Calculated properties

Mg3ZnSe4 (R-3m) | PBEsol+D3(BJ) (remark: doubtful: it includes the strain energy of another functional's geometry) | formation energy per atom: -1.09 eV/atom